Calculated properties

1. Sr2Ir2AlSi [P4mm], -1.5% biaxial strain in the (001) plane: HSE06 (remark: without LO-TO splitting) highest-frequency Γ mode without LO–TO splitting 380 1/cm
2. LaPd4Zn [Cmmm], -4.5% biaxial strain in the (100) plane: HISS (remark: without LO-TO splitting) highest-frequency Γ mode without LO–TO splitting 269 1/cm